Calculated properties

At the LDA level, TaSiC2 [P63mc] shows a near-Fermi-level density of states (DOS, window half-width ≈ 0.2 eV) of 0.354 states/eV per atom.

At the PBE+SOC level, rock salt hafnium(III) nitride shows a near-Fermi-level density of states (DOS, window half-width ≈ 0.2 eV) of 0.300 states/eV per atom and an average electron speed at the Fermi level of 10.77 10⁵ m/s.

According to PBE, TaC [P-6m2] (on the lattice of MoC) has a near-Fermi-level density of states (DOS, window half-width ≈ 0.2 eV) of 0.698 states/eV per atom, an average electron speed at the Fermi level of 4.220 10⁵ m/s, a G_VRH of 182.1 GPa, a Hill-averaged Young's modulus of 478.6 GPa, a C11 of 710.9 GPa and a C12 of 297.8 GPa. Experiment gives unstrained TaC (B1, Fm-3m) a shear modulus of 220 GPa (300 K). Experiment gives unstrained TaC (Fm-3m) a Young's modulus of 560 GPa.

At the GFN1-xTB (tight binding) level, a two-dimensional (2D) nanosheet of NbSSe (+1.5% in-plane uniaxial strain perpendicular to the shortest lattice vector, other dimensions fixed) shows a near-Fermi-level density of states (DOS, window half-width ≈ 0.2 eV) of 1.548 states/eV per atom, an E_strain of 1.165 meV per atom and a σ2D (uniaxial, tensile positive) of 0.732 N/m.

At the PBE level, Mo2As2O [R-3m] (uniaxial [0001] strain of +3%) shows a near-Fermi-level density of states (DOS, window half-width ≈ 0.2 eV) of 0.809 states/eV per atom.

At the PBEsol level, LaIr3Si2 [P6/mmm] (remark: doubtful) shows a near-Fermi-level density of states (DOS, window half-width ≈ 0.2 eV) of 0.318 states/eV per atom.

At the PBEsol level, LaRu3SiSb [P-6m2] shows a near-Fermi-level density of states (DOS, window half-width ≈ 0.2 eV) of 0.826 states/eV per atom.

According to PBE, IrCu3 [I4/mmm] has a near-Fermi-level density of states (DOS, window half-width ≈ 0.2 eV) of 0.834 states/eV per atom and an average electron speed at the Fermi level of 2.295 10⁵ m/s.

At the PBEsol level, Ni2In3 [P-3m1] (+1% isotropic strain within the (11-20) plane) shows a near-Fermi-level density of states (DOS, window half-width ≈ 0.2 eV) of 0.329 states/eV per atom and an avg. in-plane stress (+ = tension) of 1.854 GPa.

At the PBE level, α-nickel sulphide shows a near-Fermi-level density of states (DOS, window half-width ≈ 0.2 eV) of 0.618 states/eV per atom and an average electron speed at the Fermi level of 3.583 10⁵ m/s.

According to PBEsol+D3(BJ), CuGaTe2 [I41/amd] has a near-Fermi-level density of states (DOS, window half-width ≈ 0.2 eV) of 0.518 states/eV per atom.

According to MS2, CuO (copper monoxide) [P6_3mc] has a near-Fermi-level density of states (DOS, window half-width ≈ 0.2 eV) of 1.050 states/eV per atom.

According to PBE, Mn (elemental manganese) [Fm-3m] (remark: doubtful) has a near-Fermi-level density of states (DOS, window half-width ≈ 0.2 eV) of 1.485 states/eV per atom and an average electron speed at the Fermi level of 3.980 10⁵ m/s.

At the TPSS level, TaNb3N4 [P3m1] shows a near-Fermi-level density of states (DOS, window half-width ≈ 0.2 eV) of 0.266 states/eV per atom.

According to LDA, Mg2Al5 [C2/m] has a near-Fermi-level density of states (DOS, window half-width ≈ 0.2 eV) of 0.424 states/eV per atom.

According to PBEsol, Zr2CN [P4/mmm] has a near-Fermi-level density of states (DOS, window half-width ≈ 0.2 eV) of 0.251 states/eV per atom and an average electron speed at the Fermi level of 8.016 10⁵ m/s.